Al3InP4 (P-43m), +0.5% biaxial strain in the (001) plane by DFT-PBEsol -> harmonic average of the effective mass of holes over crystal directions 0.350 m₀, energy relative to the unstrained structure 0.373 meV per atom, average in-plane normal stress (+ tensile, − compressive) 0.566 GPa